DFT results

At the vdW-DF2 level, a (11-20)-oriented rhombohedral ordered Cd<sub>0.6</sub>Hg<sub>0.4</sub>S<sub>0.4</sub>Te<sub>0.6</sub> surface in R3m (6.6 Å film) (remark: doubtful: it includes the strain energy of another functional's geometry) shows a surface energy of 0.30 J/m2.
According to WC, a (110)-oriented tetragonal TaCo<sub>4</sub>Al<sub>5</sub> surface in P4/mmm (8.0 Å film) has a density of states within about 0.2 eV of the Fermi level of 0.705 states/eV per atom.